Ta3N5 (Imm2), -3% biaxial strain in the (001) plane by DFT (r2SCAN) → conduction-band effective mass 1.03 m₀
BaPbSn2O6 (P4/mmm), -1% uniaxial strain along [110] by DFT (PBE) → theoretical min. direct gap 1.428 eV
trigonal SrAl2Si2 (#164), biaxially strained by +1.5% in the (0001) plane by PBE+D3(BJ) → electronic density of states near the Fermi level (within about 0.2 eV) 0.121 states/eV per atom
Ca2NH (P-3m1), -3% uniaxial strain along [0001], other dimensions held by DFT (PBEsol) → E(ε) − E(0) 5.331 meV per atom, uniaxial stress (tension positive) -3.464 GPa
tetragonal Sr2IrPdO6 (#87) by optB88-vdW → electronic density of states near the Fermi level (within about 0.2 eV) 0.654 states/eV per atom, spin polarisation in the vicinity of the Fermi level 9.98 %, max. atomic spin moment ms 0.814 Bohr magnetons
monoclinic Sn2SO5 (#12), in the unit cell of Pb2SO5 by DFT (PBEsol) → hole effective mass mh* harmonically averaged over directions 1.920 m₀
Ge3Si2C (P3m1), +1% biaxial strain in the (11-20) plane by PET-OMat-S (machine-learned potential) → volume 19 A^3/atom
monoclinic Zn2SSe (#8), biaxially strained by -1% in the (100) plane by DFT (r2SCAN) → hole effective mass mh* harmonically averaged over directions 0.343 m₀
hexagonal NaLiHg (#187) by DFT (r2SCAN) → volume 23 A^3/atom
rutile-type ZrO2 (P42/mnm) by hybrid DFT (HSE06) → theoretical energy band gap 5.3 eV [observed: ZrO2 (phase not stated): band gap 5.83 eV]
SnSi7Ge8 (Pm), +2% biaxial strain in the (100) plane, other dimensions held by PET-OMat-S (machine-learned potential) → E(ε) − E(0) 8.775 meV per atom, mean biaxial stress (tension positive) 2.959 GPa
rhombohedral GaAlO3 (#160), biaxially strained by -0.8% in the (11-20) plane by MACE-MPA-0 (machine-learned potential) → E(ε) − E(0) 1.243 meV per atom, mean biaxial stress (tension positive) -2.541 GPa